| compound | case | functional | remark | IR band intensity per simulation cell (sum over both field directions parallel to the surface) [km/mol] |
|---|---|---|---|---|
| amorphous SiO2 with 4.1 OH per nm² | band of the rock of CH2 bonded to C and N (mixed with the rock of CH3 bonded to C; 2 modes per cell) at the reacting site after the step O-H* + O-Hf(NEtMe)3* → (O)2Hf(NEtMe)2* + HNEtMe (earlier: Hf(NEtMe)4 binds at O-H and loses NEtMe as HNEtMe), 1.5 nm² cell | PBEsol | not checked against measurements; one small patch, and a learned potential made the glass; the product may have lower forms; rough, from few k-points | 11 |